Simulation summary

With PBEsol (partly with r2SCAN force constants) + T-matrix and Boltzmann transport, we obtain for B replacing Al (BAl) in zinc-blende AlP (uncharged) (remark: the same calculation in r2SCAN missed its lab check) a defect density threshold for 10% suppression of κph at T = 300 K of 2.1e+19 cm^-3 and a defect density threshold for 50% suppression of κph at T = 300 K of 3.5e+20 cm^-3.
Calculations on the gas-phase dissociation SnF4(CO)⁺ (in loosely held pieces) → SnF4⁺ + CO with ωB97M-V//ωB97X-D3(BJ) (remark: not checked against measurements; DFT may falsely share the charge between the ion's pieces) yield a reaction energy for dissociation at 0 K of 1.90 eV.
Calculations on one Co atom on free-standing graphene with a four-atom hole (one C and its three neighbours) whose 6 rim atoms each carry one H with HSE06+rVV10 on r2SCAN+rVV10 geometries (remark: the same calculation in r2SCAN+rVV10 missed its lab check) yield an E_sheet + E_free atom − E_sheet+atom at the most stable site of 1.56 eV, an energy of the transition state for crossing the sheet, with the free atom as zero of -0.57 eV, an energy of the lowest-energy site referenced to the adatom on the pristine sheet of -1.28 eV and a saddle-point energy for permeation through the sheet, relative to an adatom on the pristine sheet of -0.29 eV.
With r2SCAN+rVV10, we obtain for the 180° (110) domain wall of tetragonal PbTiO3 (ε11 = ε22 = -2%, P ∥ x3) (remark: not checked against measurements) a wall energy of 269.1 mJ/m², a Peierls energy barrier for one-step translation of the whole domain wall of 326.5 mJ/m², a change in polarization across the domain wall of 228.9 μC/cm², an expansion perpendicular to the domain wall of 2 pm and a largest Bloch-like polar displacement in the wall of 0.000 Å.
Calculations on the reaction of InF3 with HI to form InF2I and HF in the gas phase with collision theory for hard spheres 5 Å across (remark: not checked against measurements; no saddle was found, and the real rate may be far lower) yield an upper-bound log₁₀[k∞(100 °C)/(cm³ molec⁻¹ s⁻¹)] of -9.6, an upper-bound log₁₀[k∞(200 °C)/(cm³ molec⁻¹ s⁻¹)] of -9.5, an upper-bound log₁₀[k∞(300 °C)/(cm³ molec⁻¹ s⁻¹)] of -9.5 and an upper-bound log₁₀[k∞(400 °C)/(cm³ molec⁻¹ s⁻¹)] of -9.5.
Calculations on the reaction NH2* → NH* + H* on Mo(111) with rev-vdW-DF2 (remark: this method missed its lab check) yield an activation energy from the adsorbed reactant of 1.00 eV.
With ωB97M-V//ωB97X-D3(BJ), we obtain for the gas-phase dissociation FeCp(NH2)⁻ → Fe(NH2) + Cp⁻ (remark: not checked against measurements; a ground state's spin is unsure) a reaction energy for dissociation at 0 K of 2.62 eV.
With PBEsol, we obtain for the La interstitial (La_i) in bixbyite In2O3 (space group Ia-3, no. 206) (in the lowest-energy configuration along its migration path) (remark: not checked against measurements) a minimum principal component of the elastic dipole tensor, charge state +3, Fermi level at the valence band maximum (positive for expansion) of 21.3 eV, an elastic dipole P_mid (intermediate eigenvalue, positive for outward expansion of the crystal), charge +3, EF = VBM of 22.5 eV and a P_max(q = +3, EF = E_VBM), largest eigenvalue of the elastic dipole tensor (positive = expansion) of 22.5 eV.
Calculations on a single Ru adatom at a square-microfaceted A step of Ru(0001) whose edge has Cu in every third site with transition-state theory on r2SCAN+rVV10 with PBEsol's prefactor (remark: this method missed its lab check on barriers; the slab's magnetism may be an artefact; the added element's arrangement is assumed; the prefactor is assumed, and may be tenfold off) yield an exchange-mediated step-descent rate per path, 25 °C of 220000 s⁻¹, an exchange-mediated step-descent rate per path, 100 °C of 6.2e+06 s⁻¹, an exchange-mediated step-descent rate per path, 250 °C of 2.7e+08 s⁻¹ and an exchange-mediated step-descent rate per path, 400 °C of 2.2e+09 s⁻¹.
With LDA on r2SCAN+rVV10 geometries, we obtain for an unsupported (112) nanosheet comprising 8 cationic layers of t-ZrO2 (P42/nmc) (bare slab, lateral cell dimensions optimized, areas based on the original cut, indices in the 3.6 × 3.6 × 5.2 Å basis) (remark: not checked against measurements; the film left that phase as it relaxed, and what it became depends on the search) a slab energy in excess of the bulk crystal divided by the total area of both surfaces of 1.398 J/m^2, a total energy relative to the bulk m-phase (P21/c) of 458.2 meV per cation and a vacuum-level difference ΔE_vac between the two sides (absolute value) of 0.00 eV.
With optB88-vdW//rev-vdW-DF2, we obtain for the reaction HCHO* → CH2* + O* on Mo/Si-terminated tetragonal MoSi2(110) (remark: not checked against measurements) a reaction energy with each species adsorbed separately of -0.85 eV.
With PBE0-D3(BJ)/SMD//B3LYP-D4, we obtain for OH⁻ attack on the phosphosilicate glass (PSG) model cluster SiF3-OPO(OH)2 in water with rupture of the Si–O bond (extra explicit waters: 3, etchant: 1 M, mechanism: associative) (remark: this method missed its lab check; the change with temperature is unreliable) a log10 of the per-bond transition state theory rate in s⁻¹ at 80 °C in 1 M etchant of 9.0.
With HSE06, we obtain for an N vacancy in the interfacial region of pseudomorphic Al0.25Ga0.75N on GaN(0001) (interface 2: N-polar GaN(000-1) against Al0.25Ga0.75N, site 6.2 Å into GaN with 4 Ga neighbours) (remark: one site in one model) a total spin magnetic moment (q = +3) of 0.00 μB and a nearest Ga–Ga spacing across the vacancy for q = +3 of 3.87 Å.
With transition-state theory on rev-vdW-DF2//r2SCAN+rVV10 (no better than guessing on published processes), we obtain for the initial uptake of tetrakis(tert-butoxo)hafnium with no inhibitor on Cu(111) (bare) against a-Si3N4 terminated by NH2 at 4.3 per nm² and NH at 4.3 per nm² (precursor gas at 10 Pa) (remark: this method missed its lab check on sticking probabilities; first steps on ideal surfaces, not a film's selectivity; one patch of a glass that a learned potential made; the limits are for a further step that takes 1 s or no time; the slab has a lower form; this approach missed its lab check on selectivity) a lower limit of log10 r_uptake(Cu(111)) − log10 r_uptake(Si3N4) at 250 °C of -3.2, a lower limit of log10 r_uptake(Cu(111)) − log10 r_uptake(Si3N4) at 350 °C of -4.1, an upper end of the range of log10(rate on Cu(111) / rate on Si3N4) for uptake at 250 °C of -0.3 and an upper end of the range of log10(rate on Cu(111) / rate on Si3N4) for uptake at 350 °C of 0.2.
With PBEsol, we obtain for polar orthorhombic (Pca21) HfO2 with Sc on 6.25% of the cation sites and compensating vacancies on 1.56% of the O sites ((001) film at -2% biaxial strain, one quasi-random Hf30Sc2O63 cell, single domain, axis 1 the long one and 3 along the polarization as counted from fluorite) (remark: not checked against measurements) a d33,f (clamped film, out-of-plane) of -1.49 pm/V.
Calculations on Sc-doped polar orthorhombic Hf0.5Zr0.5O2 (Pca2₁) with Sc on 6.25% of cation sites and charge-compensating vacancies on 1.56% of O sites (biaxially strained (+3%) (001) film, one Hf15Zr15Sc2O63 special quasi-random supercell, monodomain state, direction 1 the long axis and direction 3 the polar axis, with P measured from fluorite) with LDA (remark: not checked against measurements) yield a piezoelectric coefficient e33 of -2.28 C/m², a piezoelectric coefficient e31 of -2.72 C/m², a piezoelectric coefficient e32 of -1.86 C/m², a piezoelectric coefficient e15 of -0.56 C/m² and a piezoelectric coefficient e24 of 0.46 C/m².